compound	system	method	remark	result
amorphous InGaZnO4 surface with an OH density of 6.9 nm⁻²	reaction O-H* + TiCl4 → O-TiCl3* + HCl (first ligand exchange), periodic surface cell, 1.16 nm²	HSE06-D3(BJ)//r2SCAN+rVV10	r2SCAN+rVV10 missed its lab check on barriers; a barrierless path may exist; one patch of a glass that a learned potential made; other bonds change too	barrier height with respect to the start of the path 1.17 eV; ΔE‡ measured from the infinitely separated reactants -1.24 eV; reverse barrier from the adsorbed products 0.34 eV; overall energy barrier including desorption (largest rise from any state to a later one) 1.17 eV
α-cristobalite SiO2(101) with 4.9 single silanols per nm²	band of the Si-O stretch of OH bonded to Hf and Si (mixed with the motion of the slab's own bonds; one mode per cell) at the reacting site before the step O-HfCl3* + NH3 → O-HfCl2(NH2)* + HCl (earlier: HfCl4 binds at O-H and loses Cl as HCl), 1.6 nm² cell	GGA-PBEsol	such values missed their lab check in r2SCAN+rVV10; less sure, as it couples to atoms that were held	harmonic vibrational frequency 809 cm⁻¹